Calculated properties

TiSiO4 (P2_1), cell parameters taken from GeSiO4 by WC -> calculated minimum vertical band gap 4.005 eV
ε-Lu2S3, ε_[11-20] = +2%, uniaxial by SevenNet-0 (machine-learned potential) -> strain energy 1.918 meV per atom, uniaxial tensile stress (negative in compression) 1.323 GPa